Computed values

Compound  Space group  System  Method  Remark  Result
ZnTe  F-43m  Be migration by the vacancy mechanism, zinc-blende, on Zn's site, paired with a vacancy of Zn, charge -2  HSE06 hybrid DFT  -  migration barrier (in all three dimensions) 1.67 eV; top of the highest hop in which the guest moves 1.67 eV
rutile TiO₂  P4₂/mnm  Pt interstitial migration, doubly positive  r2SCAN meta-GGA  -  migration barrier (along [0 0 1]) 1.04 eV; upper bound on the migration barrier (in all three dimensions) 1.60 eV
3C-SiC  -  diffusion of Si-site S via Si vacancies, net charge 0, unpaired electrons: 2  r2SCAN meta-GGA  this method missed its lab check  migration barrier (in all three dimensions) 4.61 eV
HfO2  -  C migration by the interstitial mechanism, monoclinic, charge -2  r2SCAN meta-GGA  this method missed its lab check  migration barrier (within the (1 0 0) plane) 2.09 eV
Ge  -  In migration by the interstitial mechanism, diamond-cubic, charge +1  RPA+ on HSE06's orbitals  The program warned of gap_may_close  migration barrier (in all three dimensions) 1.26 eV
corundum Al₂O₃  R-3c  diffusion of Al-site Hf via Al vacancies, doubly negative  HSE06 hybrid DFT  -  migration barrier (within the (0 0 1) plane) 2.50 eV; top of the highest hop in which the guest moves 2.33 eV
wurtzite ZnO  P6₃mc  Sb interstitial migration, triply positive  HSE06 hybrid DFT  In r2SCAN a form with the displaced host atom further from the guest, or the host further rearranged, lies up to 0.3 eV below the lowest compact form  migration barrier (within the (0 0 1) plane) 0.98 eV
diamond-cubic Si  -  diffusion of Si-site Te via Si vacancies, net charge 0, unpaired electrons: 2  r2SCAN meta-GGA  If the spin changes on the way, to 0 unpaired electrons, the barrier in r2SCAN could be as low as 1.95 eV; If the spin changes on the way, to 0 unpaired electrons, the barrier in HSE06 could be as low as 1.97 eV; this method missed its lab check  migration barrier (in all three dimensions) 2.09 eV
zinc blende BAs  -  Ni interstitial migration, net charge 0  RPA+ on r2SCAN's orbitals  this method missed its lab check  migration barrier (in all three dimensions) 1.05 eV
zinc blende GaSb  F-43m  H interstitial migration, singly positive  HSE06 hybrid DFT  -  migration barrier (in all three dimensions) 0.57 eV
hexagonal BN  -  diffusion of N-site P via N vacancies, singly positive  HSE06 hybrid DFT  r2SCAN's value in the smaller cell, where this and the later corrections are taken, differs from the larger cell's by 0.21 eV; this method missed its lab check  migration barrier (within the (0 0 1) plane) 5.50 eV
zinc blende InP  F-43m  Hf interstitial migration, net charge +4  HSE06 hybrid DFT  -  migration barrier (in all three dimensions) 2.55 eV
wurtzite GaN  -  Al interstitial migration, triply positive  RPA+ on r2SCAN's orbitals  this method missed its lab check  migration barrier (within the (0 0 1) plane) 1.32 eV
diamond-cubic C  -  vanadium interstitial migration, singly positive  RPA+ on r2SCAN's orbitals  -  migration barrier (in all three dimensions) 3.13 eV
rutile SnO₂  -  V_Sn migration, net charge -4  CCSD(T) embedded in RPA+  In 72 sites r2SCAN's value is 3.32 eV, so it may not be converged with the cell's size; r2SCAN's value in the smaller cell, where this and the later corrections are taken, differs from the larger cell's by 0.36 eV; not checked against measurements  migration barrier (one hop, over the second shortest distance, 3.73 Å) 3.10 eV
α-quartz GeO₂  P3₁21  Li interstitial migration, singly positive  r2SCAN meta-GGA  -  migration barrier (along [0 0 1]) 0.18 eV; upper bound on the migration barrier (in all three dimensions) 1.04 eV
AlN  P63mc  Si migration by the interstitial mechanism, wurtzite, charge +4  r2SCAN meta-GGA  r2SCAN's barrier changed by +0.40 eV from the smaller supercell to the larger, so it may not be converged in the cell's size  migration barrier (within the (0 0 1) plane) 2.81 eV; upper bound on the migration barrier (in all three dimensions) 2.85 eV
benitoite-type BaSi₄O₉  -  V_Ba migration, ion charge: 2, path: the easiest  r2SCAN on a learned potential's paths  -  migration barrier 2.09 eV
LaCrOS₂  Pnma  V_La migration, ion charge: 3, path: the easiest  HSE06 on a learned potential's paths  -  migration barrier 1.24 eV
zinc blende ZnS  -  diffusion of Zn-site Li via Zn vacancies, triply negative  HSE06 hybrid DFT  The guest and the vacancy have formal charges of one sign, so they may repel, and be kept together only by the definition; this method missed its lab check  migration barrier (in all three dimensions) 1.18 eV
zinc blende AlAs  F-43m  diffusion of As-site Te via As vacancies, doubly positive  HSE06 hybrid DFT  The guest and the vacancy have formal charges of one sign, so they may repel, and be kept together only by the definition  migration barrier (in all three dimensions) 2.69 eV; top of the highest hop in which the guest moves 2.45 eV
ordered zinc blende SiGe  -  Ar interstitial migration, net charge 0  HSE06 hybrid DFT  -  migration barrier (in all three dimensions) 1.44 eV
tolovkite (IrSbS)  P2₁3  V_S migration, ion charge: -2, path: the easiest  r2SCAN on a learned potential's paths  -  migration barrier 3.41 eV
bixbyite Y₂O₃  Ia-3  Au interstitial migration, singly positive  r2SCAN meta-GGA  -  migration barrier (in all three dimensions) 0.69 eV
KUO₂(NO₃)₃  C2/c  V_K migration, ion charge: 1, path: the easiest  r2SCAN on a learned potential's paths  -  migration barrier 1.24 eV
Nb3Au2  I4/mmm  Nb migration by the interstitial mechanism, path: the easiest  r2SCAN on a learned potential's paths  -  migration barrier 0.21 eV
β-Si₃N₄  P6₃/m  Ge interstitial migration, net charge 0  HSE06 hybrid DFT  -  migration barrier (along [0 0 1]) 0.09 eV
fluorite-type SrCl₂  -  V_Sr migration, doubly negative  RPA+ on r2SCAN's orbitals  not checked against measurements  migration barrier (one hop, over the shortest distance, 4.95 Å) 1.68 eV
MgO  Fm-3m  H migration by the interstitial mechanism, rock-salt, charge +1  HSE06 hybrid DFT  -  migration barrier (in all three dimensions) 0.36 eV
rhombohedral YOF  R-3m  F migration by the interstitial mechanism, charge: -1, path: the easiest  r2SCAN on a learned potential's paths  -  migration barrier 1.14 eV
wurtzite BeO  P6₃mc  diffusion of Be-site Na via Be vacancies, triply negative  r2SCAN meta-GGA  The guest and the vacancy have formal charges of one sign, so they may repel, and be kept together only by the definition  migration barrier (within the (0 0 1) plane) 1.90 eV; upper bound on the migration barrier (in all three dimensions) 2.10 eV
CdTe  F-43m  O migration by the interstitial mechanism, zinc-blende, charge 0  r2SCAN meta-GGA  -  migration barrier (in all three dimensions) 0.93 eV